| compound | symmetry | case | method | remark | result |
|---|---|---|---|---|---|
| cubic AsCo2Sc | Fm-3m, cubic | compare: mixture | LDA against the same mixture relaxed again | - | energy in LDA above the mixture of its competing phases 240 meV per atom |
| orthorhombic scandium(III) molybdate | - | - | r2SCAN meta-GGA | - | energy of formation -2.67 eV per atom |
| Mg4InPTe4 | P21 | carriers: holes | HSE06 with spin-orbit coupling where it matters, at 300 K | - | density-of-states mass of the holes in HSE06 0.99 mₑ |
| (134)-oriented monoclinic S24Sc4Zr9 surface | Cm, monoclinic | - | r2SCAN+rVV10 | may be polar | surface energy 0.75 J/m² |
| monoclinic Cl6OSi2 | P21/c, monoclinic | - | r2SCAN+rVV10 | - | energy of formation -1.74 eV per atom |
| triclinic Ba6CdCu5Ge4Li5S24Si2 | P1, triclinic | P_S center | the study of a defect (r2SCAN, along one configuration coordinate) | - | defect's Huang-Rhys factor 6.5 |
| tetragonal Mg2NNaP2Th | P4/nmm, tetragonal | - | r2SCAN+rVV10 | - | bulk modulus 64 GPa |
| triclinic La12MoO24Sn2Sr | P-1, triclinic | - | r2SCAN meta-GGA | - | shear modulus 39 GPa; Young's modulus 106 GPa |
| LuRh2 Laves phase | - | - | r2SCAN meta-GGA | - | energy of formation -0.79 eV per atom |
| monoclinic La2LuS10Zr4 | Cm, monoclinic | - | r2SCAN meta-GGA | - | net moment 0.00 μB per atom |
| Nb2TeSe3I4 | Cm | - | r2SCAN+rVV10 | - | net moment 0.00 μB per atom |
| (11-21)-oriented hexagonal AlLaNi surface | P-62m, hexagonal | spin-restricted | r2SCAN meta-GGA | - | surface energy 1.11 J/m² |
| (114)-oriented scheelite lutetium vanadate surface | - | - | r2SCAN meta-GGA | - | surface energy 1.02 J/m² |
| tetragonal F4O2Rb2Te | I4/mmm, tetragonal | - | r2SCAN+rVV10 | - | shear modulus 8 GPa; Young's modulus 21 GPa |
| SrIn2As2 | P63/mmc | - | r2SCAN meta-GGA | - | net moment 0.00 μB per atom |
| (010)-oriented monoclinic Eu4N4Zr surface | C2/c, monoclinic | - | r2SCAN meta-GGA | - | work function 2.28 eV |